Simulation summary

bare (100) face of TiN, reaction [C4H7O]* + Mo(PhEt)2 → [C4H7O]Mo(PhEt)* + PhEt (Mo(PhEt)2 = bis(ethylbenzene)molybdenum) at a full inhibitor layer of butanal (bound by butanal → C4H7O* + ½ H2; 5.6 per nm²), less one molecule per cell,, in-plane cell area 1.78 nm² by optB88-vdW//r²SCAN+rVV10 (remark: not checked against measurements) -> energy of the separated products relative to the separated reactants 1.14 eV
CH₃CH₂OH* dissociation to CH₃CH₂O* + H* at the (110) surface of tungsten by rev-vdW-DF2 (remark: not checked against measurements) -> surface reaction energy ΔE, each adsorbate in its own cell -1.52 eV
the reaction CH3NH2* → CH2NH2* + H* on Ni-terminated δ-Ni2Si(100) (axes b < a < c) by rev-vdW-DF2 (remark: not checked against measurements) -> surface reaction energy ΔE, each adsorbate in its own cell 0.56 eV
CH₃N(CH₂)CH₂(a) → CH₃N(CH)CH₂(a) + H(a) on RhAl(110)-Al/Rh by rev-vdW-DF2 (remark: not checked against measurements) -> surface reaction energy ΔE, each adsorbate in its own cell 0.08 eV